Computed values

With r2SCAN0, we obtain for B₄N₃P [Amm2, #38] a theoretical smallest valence-to-conduction band gap at the same k-point of 2.239 eV.
With HISS, we obtain for ScI₃ [P6₃/m, #176] a theoretical smallest valence-to-conduction band gap at the same k-point of 3.190 eV.
With M06-SX, we obtain for Pb₆S₅Se [C2/m, #12] (+1.6% uniaxial strain parallel to [100]) a theoretical smallest valence-to-conduction band gap at the same k-point of 0.936 eV.
With TASK, we obtain for Al5Sb3Te3 [Pmm2] (+1.5% biaxial strain in the (001) plane, other dimensions held) a theoretical smallest valence-to-conduction band gap at the same k-point of 2.005 eV.
Calculations on ordered Rb₀.₈K₀.₂H [R3̄m, #166] with PBEsol yield a theoretical smallest valence-to-conduction band gap at the same k-point of 2.760 eV.
With PBEsol, we obtain for ScHOSe [P21/m] (on the lattice of LuHOSe) a theoretical smallest valence-to-conduction band gap at the same k-point of 1.834 eV.
Calculations on Ga₂SnSi₃O₁₁ [P1, #1] (fixed Al₂SnSi₃O₁₁ cell) with TASK yield a theoretical smallest valence-to-conduction band gap at the same k-point of 4.234 eV.
With r2SCAN, we obtain for Be₃CdMg₃S₇ [R3m, #160] a theoretical smallest valence-to-conduction band gap at the same k-point of 2.810 eV.
With HSE06, we obtain for SrAsP2 [P-1] a theoretical smallest valence-to-conduction band gap at the same k-point of 1.529 eV, a modulus of rigidity (Hill average) of 27.20 GPa, a Young's modulus (Voigt–Reuss–Hill average) of 68.44 GPa, a Poisson's ratio (Voigt–Reuss–Hill average) of 0.258, a longitudinal wave speed cL in a polycrystal of 4.588 km/s and a transverse elastic wave velocity in the polycrystal of 2.620 km/s.
Calculations on cubic pyrochlore Sc₂Ge₂O₇ with HSE06 yield a theoretical smallest valence-to-conduction band gap at the same k-point of 5.714 eV.
With LDA, we obtain for BaMg₃Ge₈O₂₀ [Pm, #6] a theoretical smallest valence-to-conduction band gap at the same k-point of 2.483 eV.
Calculations on CO2 [P42/mnm] (at 4 GPa) with r2SCAN yield a theoretical smallest valence-to-conduction band gap at the same k-point of 8.000 eV.